DFT results

Ag2SnSe3 (Cmc21), (010) surface, 7.3 Å film / r2SCAN / calculated smallest direct gap: 1.030 eV